Simulation summary

HSE06 gives a (010)-oriented film of Ta2NbP (about 14 Å thick, orientation given in the ordered crystal's axes, with molybdenum in place of the outermost niobium) a calculated band gap E_g of 0.0 eV. TM predicts that the (11-20) surface of CdZn4SeTe4 (R3m) (8.6 Å film) has a calculated band gap E_g of 1.8 eV. r2SCAN gives CaCuO2 (P4/mmm) a calculated band gap E_g of 0.0 eV. Experiment gives it a band gap of 1.5 eV. HSE06 gives a (001)-oriented surface of Ta2Mo3 (P4/mmm) (8.0 Å thick film) a calculated band gap E_g of 0.0 eV. PBEsol predicts that a (100)-oriented surface of Y2Cr2CSi2 (C2/m) (12.8 Å thick film) has a calculated band gap E_g of 0.0 eV. TM predicts that a (010)-oriented surface of Pb3SnSe2Te2 (Cm) (11.0 Å thick film) has a calculated band gap E_g of 0.6 eV. HSE06+D3(BJ) predicts that a free-standing 2D crystal of BiTeSe4 (P-1) (1L) has a calculated band gap E_g of 0.0 eV. HSE12s predicts that B2Al8P2Sb7As (Pm) has a calculated band gap E_g of 0.4 eV.